Calculated properties

Formula, System, Theory, "min. nonbonded d(In···Cl), In in adsorbate, Cl in surface [angstrom]"
"InMe3 adsorbed on Ge(111), with one Cl on each top Ge atom", "adsorbed as the whole molecule, 0.80 per square nanometre", r2SCAN+rVV10, 3.61